formula	space group	system	theory	remark	result
isolated W adatom at the B-type step (triangular microfacet) on Os(0001)	-	-	transition-state theory on RPBE with r2SCAN+rVV10's prefactor	the same calculation in r2SCAN+rVV10 missed its lab check on barriers	per-path rate constant for interlayer hopping down the step at 25 °C 0.0034 s⁻¹; per-path rate constant for interlayer hopping down the step at 100 °C 3.4 s⁻¹; per-path rate constant for interlayer hopping down the step at 250 °C 8800 s⁻¹; per-path rate constant for interlayer hopping down the step at 400 °C 690000 s⁻¹
Ge(111) with a monolayer of H (one on each outermost Ge atom)	-	etch step (*Ge)Si(OH)3 + HCl(g) → *GeH + SiCl(OH)3(g) (HCl breaking the last Si-Ge back bond), 1.25 nm² cell	HSE06-D3(BJ)//r2SCAN+rVV10	its k-points omit Γ, so the gap may be too wide	E_LUMO of the reacted slab (E_vac = 0, any gas product removed) -3.05 eV
the reaction Hf(CH3O)(MeCp)* → Hf(MeCp)* + CH3O* on Hf/N-terminated HfN(100)	-	-	rev-vdW-DF2	-	d_TS(Hf-O), breaking bond 3.46 angstrom; modulus of the imaginary harmonic frequency of the transition structure on a rigid slab 111 1/cm; net adsorbate charge at the transition state from Bader analysis -0.42 e; zero-point energy correction to the forward activation energy -0.01 eV
SiO₂(101) (α-cristobalite, 4.9 single silanols/nm²)	-	band of the O-H stretch of hydrogen-bonded OH bonded to Si (one mode per cell) at the reacting site after the step Zr-O-H* + HfCl4 → Zr-O-HfCl3* + HCl (earlier: ZrCl4 binds at O-H and loses Cl as HCl, then H2O replaces the grafted group's Cl with OH, releasing HCl (three times)), 1.6 nm² cell	rev-vdW-DF2	the product may have lower forms	mean bond distance of the stretching bonds 0.985 angstrom
SiH₂Cl₂ on hydroxylated monoclinic ZrO₂(001) with 7.5 bridging OH per nm²	-	coverage 0.93 per nm², intact	rev-vdW-DF2//r2SCAN+rVV10	not checked against measurements; partly dissociated, with a bond stretched by over 18%	adsorption energy, defined as E(adsorbate/surface) − E(surface) − E(free adsorbate) -1.61 eV
AlAs	-	Si_{Al}-O_{As} pair, charge 0, C3v symmetry	HSE06 at r2SCAN's lattice	-	O–Al separation averaged over 3 neighbours of the defect's oxygen atom (64-site supercell, single-k-point sampling) 1.895 angstrom; Si–As separation averaged over 3 neighbours of the defect's silicon atom (64-site supercell, single-k-point sampling) 2.441 angstrom
amorphous HfOF2	-	reaction Hf* + 4 F* + 4 Hacac(g) → Hf vacancy + Hf(acac)4(g) + 4 HF(g) at a top Hf atom (originally bonded to 6 F), 1.39 nm² cell	rev-vdW-DF2//r2SCAN+rVV10	r2SCAN+rVV10 missed its lab check on which materials etch; one site of one small amorphous model	overall energy of reaction per atom etched 2.61 eV
NbC	Fm-3m	Zn on C's site, rich limits set by the pure elements or spontaneous vacancies, ignoring other compounds	optB86b-vdW on r2SCAN geometries	not checked against measurements	dissolution energy of Zn from bulk Zn (Nb-rich) 3.07 eV; dissolution energy of Zn from bulk Zn (C-rich) 3.19 eV
amorphous Ga-Zn-O with Ga:Zn = 5:1	-	O atom (neighbours Ga at 1.82 Å (which has 4 O), Ga at 1.84 Å (4 O), Zn at 1.99 Å (4 O)), defect-free, quenched sample 5	r²SCAN	not checked against measurements; a learned potential made the glass	O 1s binding energy shift without final-state effects, relative to the O average in the defect-free film -0.06 eV
Si(110):H (1 H per topmost Si)	-	ordered monolayer of the alkene C6H12 (Si-H* + R-CH=CH2 → Si-CH2CH2R*, R = butyl), 4.79 molecules per nm², 2 per cell	BEEF-vdW on rev-vdW-DF2 geometries	this kind of calculation missed its lab check; such changes were mostly too negative	WF shift vs. uncoated substrate (flat-band vacuum-level step) -0.68 eV
reaction Cu(hfac)(cod)(g) + 3/2 [AlCl3]2(g) + 7/2 H2(g) → CuAl2(s) + Al(hfac)Cl2(g) + cod(g) + 7 HCl(g)	-	cod: 1,5-cyclooctadiene, hfac: hexafluoroacetylacetonate	ωB97M-V with measured sublimation enthalpies and rev-vdW-DF2's formation energy of the solid	this method missed its lab check	enthalpy change of the reaction at 298 K 6.79 eV
amorphous In-Ga-O with In:Ga = 1:5	-	O atom (bonded to 3 Ga at 1.82 to 1.88 Å) (the higher in coupling of 2 such), defect-free, quenched sample 4	r²SCAN	such values missed their lab check; a learned potential made the glass	oxygen-17 quadrupolar coupling C_Q 5.26 MHz; EFG asymmetry parameter η 0.51